First-principles data

compound, symmetry, functional, result
Au7Ge2In2, C2/m, DFT (r2SCAN), optical absorption per unit volume of a small spherical particle in water between 400 and 700 nm 12 μm²/μm³; optical absorption per unit volume of a small spherical particle in water between 700 and 1350 nm 2.9 μm²/μm³
BiPd, P21/c, DFT (r2SCAN), stiffness coefficient c44 23.0 GPa; stiffness coefficient c55 20.9 GPa; stiffness coefficient c66 28.0 GPa; stiffness coefficient c15 6.6 GPa; stiffness coefficient c25 -6.7 GPa; stiffness coefficient c35 -5.2 GPa
Cl12Cs3Eu4, Im-3, r2SCAN+rVV10, 5p-projected electron count per Cs site in the occupied bands 6.0; occupied Cs 5p band center relative to the Fermi level -9.01 eV; 5d-projected electron count per Eu site in the occupied bands 1.3; 4f-projected electron count per Eu site in the occupied bands 6.7; occupied Eu 4f band center relative to the Fermi level -0.36 eV; 3p-projected electron count per Cl site in the occupied bands 5.5
B2K3Nb3O12, P31m, DFT (r2SCAN), energy separation between the two highest valence bands 0.00 eV
spinel CdCr2Se4, -, DFT (r2SCAN), stiffness coefficient c11 97.4 GPa; stiffness coefficient c12 61.0 GPa; stiffness coefficient c44 37.5 GPa
CCo2Ge2LaY, Cm, DFT (r2SCAN), principal EFG component V_zz at the La site -4.31 ×10²¹ V/m²; La quadrupolar asymmetry parameter η_Q 0.56; unsigned quadrupole coupling constant (QCC) of La 21.5 MHz; max. NQR freq. (La) 4.46 MHz; principal EFG component V_zz at the Y site -3.52 ×10²¹ V/m²; Y quadrupolar asymmetry parameter η_Q 0.45
Rh2Ga9, Pc, DFT (r2SCAN), optical reflectivity R at 450 nm 63 %; optical reflectivity R at 550 nm 62 %; optical reflectivity R at 633 nm 61 %; optical reflectivity R at 650 nm 61 %
Ca3MgZn, Pm-3m, DFT (r2SCAN), μ_Zn 0.15 μB